| Crystal | Symmetry | Method | Volume per atom [Å³/atom] |
|---|---|---|---|
| GeSi4 | I41/amd | PET-MAD-S 1.6 (machine-learned potential) | 21 |